DFT results

Crystal & Symmetry & System & Functional & Remark & Result \\
\hline
TaTi$_{4}$N$_{4}$ & I4/m, tetragonal & - & r²SCAN & - & highest zone-centre vibrational wavenumber excluding the longitudinal-optical (LO) shift 624 cm⁻¹; lowest optical phonon frequency 165 cm⁻¹; root-mean-square vibrational frequency 413 cm⁻¹ \\
SnCdCuAgS$_{4}$ & I$\bar{4}$, tetragonal & wavelength: 850, thickness: 800, diameter: 10, bias: 2.8, gap: HSE06, bands: hse06, hole mobility: 16 & AMSET (on HSE06's bands) & with an input set by hand & electron drift mobility in the photodiode 523.8 cm²/Vs \\
PtBaAs & P2$_{1}$3, cubic & - & phonons alone in PBEsol, at 300 K & - & electronic mean free path ℓ at T = 300 K 4.9 nm \\
Pt$_{5}$Co$_{3}$ & Cmmm, orthorhombic & - & r²SCAN & - & atomic volume 14.0 Å³ per atom \\
NiCoSi & Pnma, orthorhombic & double counting: fixed, kelvin: 600 & r2SCAN+DMFT at 600 K with a fixed double counting, paramagnetic, with an assumed rate for phonons & with mostly assumed scattering & paramagnetic-state thermoelectric power at 600 K from dynamical mean-field theory -26 μV/K \\
Li$_{2}$MnVP$_{2}$O$_{8}$ & P2$_{1}$/m, monoclinic & - & r²SCAN & - & maximum atomic magnetic moment μ$_{max}$ 4.20 Bohr magnetons; net magnetization 0.00 T; energy of the lowest non-ferromagnetic order relative to the ferromagnetic state -21 meV per magnetic atom \\
RhLaSe$_{3}$ & Pnma, orthorhombic & temperature: 600, carriers: electrons, doping: 19 & r²SCAN & - & AMSET electron mobility along the second-best axis at 600 K 13 cm²/Vs; relative contribution of polar optical phonons to electron scattering in the pure crystal at 600 K 98 %; intrinsic electron–polar-phonon scattering rate at 600 K 129.4 per ps; electron mobility at n = 10¹⁹ cm⁻³ and 600 K (AMSET) 15 cm²/Vs; electrical conductivity σ calculated with AMSET for 10¹⁹ cm⁻³ electron doping at 600 K 31 S/cm; n-type PF_max at 600 K (AMSET, best axis) 37.4 μW/(cm K²) \\
MnAgO$_{2}$ & C2/m, monoclinic & - & Boltzmann equation in r2SCAN+U & - & κ$_{C}$/(κ$_{P}$ + κ$_{C}$) at T = 300 K (r2SCAN+U phonon BTE) 0.57 %; average phonon linewidth-to-frequency ratio at 300 K from the Boltzmann transport equation with r2SCAN+U 1.67 % \\
La8Ge5Te & I-4 & - & PBEsol & - & calculated density 6.70 g cm⁻³; formation energy with respect to competing phases 3 meV per atom; electronic density of states at the Fermi level N(E$_{F}$) 0.92 per eV per atom \\
Mg16CdAl12 & I-43m & - & r²SCAN & - & atomic volume 19.7 Å³ per atom \\
Ti$_{3}$O & P$\bar{3}$1c, trigonal & - & r2SCAN+DMFT at 600 K with no U on the anions, paramagnetic, from the conductivity under 0.5 eV & - & ħω_p (DMFT, σ(ω) integrated from 0 to 0.5 eV) 2.62 eV \\
TlBi2Te & P4/mmm & (211) surface & r2SCAN+rVV10 & perhaps lowered by a distortion & specific surface energy 0.35 J/m² \\